{"compound": "La2Ir4GeAs3", "space_group": "P-4m2", "system": "neutral lanthanum monovacancy (V_{La}), 30-atom cell", "method": "PBEsol", "density of states within about 0.4 eV of the Fermi level [states/eV per atom]": 0.549}
{"compound": "Mo2RuNiSi2", "space_group": "R3m", "system": "neutral Ru vacancy, 24-atom cell, from the pure elements", "method": "HSE06", "remark": "doubtful: it includes the strain energy of another functional's geometry", "defect formation energy [eV]": 1.91}
{"compound": "MgZrSb2", "space_group": "P-3m1", "method": "PBEsol", "remark": "without LO-TO splitting", "top optical phonon [cm⁻¹]": 245}
{"compound": "Ga3AlB3N7", "space_group": "R3m", "method": "LDA", "computed widest gap near the Fermi level [eV]": 2.692, "computed gap between filled and empty levels [eV]": 2.692}
{"compound": "Sc2ZrCo3", "space_group": "P4/mmm", "method": "r2SCAN", "lattice constant a [Å]": 3.168, "lattice constant c [Å]": 9.502, "density [g/cm³]": 6.234, "mean distance to the nearest neighbour [Å]": 2.722, "shortest distance between two atoms [Å]": 2.718}
{"compound": "V2Pd3(0 0 1) surface", "space_group": "Cmcm", "system": "6.5 Å film", "method": "MACE-MPA-0 (machine-learned potential)", "surface energy [J/m²]": 1.60}
{"compound": "Hf2ZnSi(0 1 0) surface", "space_group": "P21/m", "system": "9.2 Å film", "method": "BEEF-vdW", "density of states within about 0.2 eV of the Fermi level [states/eV per atom]": 0.855}
{"compound": "Na3Sr3AsPSb", "space_group": "P-6", "method": "HSE06", "energy of formation [eV per atom]": -0.92}
{"compound": "Ca6NiRhCu2", "space_group": "Pm", "method": "r2SCAN", "density of states within about 0.4 eV of the Fermi level [states/eV per atom]": 0.468, "energy of mixing from Ca3RhCu and Ca3NiCu in the P21/m structure [meV/atom]": 1.739}
{"compound": "Ta5Mo2", "space_group": "C2/m", "method": "PBEsol+DMFT", "largest lasting moment of a d shell in the paramagnet [μB]": 0.044, "largest instantaneous moment of a d shell [μB]": 1.707, "mass enhancement of the quasiparticles": 1.021}
{"compound": "In3AlAs3Sb", "space_group": "Pmm2", "system": "neutral indium monovacancy (V_{In}) (next to 3 As and 1 Sb), 32-atom cell, from the pure elements", "method": "MACE-MPA-0 (machine-learned potential)", "defect formation energy [eV]": 1.64}
{"compound": "CaAuCuGe2", "space_group": "I-4m2", "method": "HSE06", "computed band gap [eV]": 0.00}
{"compound": "Pb4GeTe5", "space_group": "I4", "method": "HSE06", "energy of formation [eV per atom]": -0.37}
{"compound": "BaPd2Au(10-10) surface", "space_group": "R-3m", "system": "4.0 Å film", "method": "MS-B86bl", "work function [eV]": 3.09}
{"compound": "CuPS", "space_group": "Pnma", "system": "neutral sulfur-on-phosphorus antisite defect (S_{P}), 24-atom cell, from the pure elements", "method": "HSE06", "remark": "doubtful: it includes the strain energy of another functional's geometry", "defect formation energy [eV]": 1.49}
{"compound": "TiSn2PtS8", "space_group": "P2/m", "system": "neutral S-on-Sn antisite (site 1 of 2), 24-atom cell, from the pure elements", "method": "SevenNet-0 (machine-learned potential)", "remark": "doubtful: it includes the strain energy of another functional's geometry", "defect formation energy [eV]": 2.71}